- SiPdGe in P4/nmm: PBEsol computed bandgap 0.00 eV
- YFe4Al8 in I4/mmm: PBEsol average volume per atom 14.3 Å3/atom
- NbSe2Br2 in C2/m, +3.6% isotropic strain within the (001) plane: PBE+D3(BJ) (remark: doubtful) harmonic average of the effective mass of holes over crystal directions 1.477 m0
- Re3Ga in Cmcm: LDA (VWN) DOS near EF (about ±0.2 eV) 0.562 states/eV per atom
- K3Bi2 in C2/c: PBEsol average volume per atom 40.3 Å3/atom
- HgCdSTe in P3m1: PBEsol mass density 6.668 g/cm³, nearest-neighbor distance averaged over all atoms 2.614 Å, cell length a 4.355 Å, unit cell dimension c 7.166 Å, average of the 4 shortest interatomic distances from the Cd site 2.653 Å
- MnS in Cmc2_1, +0.75% strain applied along the [100] axis: PBEsol (remark: doubtful) conduction-band effective mass 1.26 m0
- SnGe in P63/mmc: LDA average volume per atom 22.9 Å3/atom
- TiPdGe in P-62m, -1% strain applied along the [11-20] axis: CHGNet 0.3.0 (machine-learned potential) energy relative to the unstrained structure 0.264 meV/atom, stress along the uniaxial loading direction (positive for tension) -0.551 GPa
- Sn2NF4I in Pmmm: PBEsol DOS near EF (about ±0.2 eV) 0.638 states/eV per atom
- MgSiNSb in P3m1, -2% strain applied along the [0001] axis: SevenNet-0+D3(BJ) (machine-learned potential) (remark: doubtful: it relaxed to a cell whose proportions differ from the given one's by over 8%) wavenumber of the lowest-lying optical phonon at the Brillouin zone centre (negative if imaginary) 97.07 cm-1
- PtPdSi2 in Pmn21, +2% uniaxial strain along [010]: revTPSS computed bandgap 0.00 eV
- HfZr2TiO8 in I-4, ε_biax = +3% in the (001) plane, all other strains zero: SCAN computed direct band gap 3.715 eV
- LiAg in Pm-3m, lattice fixed to that of MgAg: PBEsol computed bandgap 0.00 eV
- WSSe, sheet, +0.75% biaxial strain in its plane: GFN1-xTB (tight binding) wavenumber of the lowest-lying optical phonon at the Brillouin zone centre (negative if imaginary) 211.0 cm-1
- Tl9Sb2AsS9 in P3m1, +1% isotropic strain within the (11-20) plane: RPBE (remark: doubtful) harmonic average of the effective mass of holes over crystal directions 0.558 m0
- Fe3Co2Pd in P4/mmm, lattice fixed to that of Fe3Co2Ni: PW91 DOS near EF (about ±0.2 eV) 0.970 states/eV per atom, near-EF spin polarization -72.21 %, largest on-site spin moment 2.697 μ_B
- ordered GaSe0.875S0.125 in P3m1, +1% isotropic strain within the (0001) plane: PBE+D3(BJ) lattice strain perpendicular to the (0001) planes -0.647 %
- PbZrO3 in Amm2, +3% isotropic strain within the (001) plane: PBEsol computed direct band gap 2.760 eV
- In2PAs in I-42d, +1.6% biaxial strain in the (100) plane: PET-MAD-S 1.6+D3(BJ) (machine-learned potential) average volume per atom 27.0 Å3/atom
- V5HfCN5 in P3m1: PBEsol mass density 7.893 g/cm³, nearest-neighbor distance averaged over all atoms 2.059 Å, cell length a 2.959 Å, unit cell dimension c 14.30 Å, average of the 6 shortest interatomic distances from the V site 2.060 Å
- beta-quartz SiO2, +2% isotropic strain within the (0001) plane: GLLB-SC conduction-band effective mass 0.56 m0; vs measured: SiO2 (amorphous): electron mass = 0.5 m_e (film, tunnelling effective mass, thermally grown thin oxide, Fowler-Nordheim tunnelling)
- cubic Laves phase ThMg2: r2SCAN computed bandgap 0.00 eV
- TaNb2CN2 in C2/m, P = 12 GPa: PBEsol DOS near EF (about ±0.4 eV) 0.407 states/eV per atom
- TaVN2 in P3m1: LDA E_form -1.34 eV atom⁻¹
- BaSrTi2O6 in R3m, -1% isotropic strain within the (0001) plane: PBEsol energy relative to the unstrained structure 2.962 meV/atom, average in-plane stress (tensile positive) -3.686 GPa
- In2Ga2AlN5 in Imm2: HSE06@PBE computed bandgap 1.56 eV
- MgCdZnTe3 in P3m1: PBEsol Debye temperature (elastic) 181.9 K
- wurtzite ZnS in P6_3mc: PBE0 computed bandgap 4.04 eV; vs measured: band gap = 3.91 eV (2H, 2 K, gap at Gamma)
- Ti2TaC2Si in P6_3mc, +1.5% isotropic strain within the (0001) plane: PBE average volume per atom 12.5 Å3/atom
- W2Mo2S3Te5 in Pm, +1.5% uniaxial strain along [100]: PBE+D3(BJ) computed bandgap 0.60 eV
- MgPb2S2Se in Imm2, -4.5% isotropic strain within the (001) plane: PBEsol average volume per atom 22.7 Å3/atom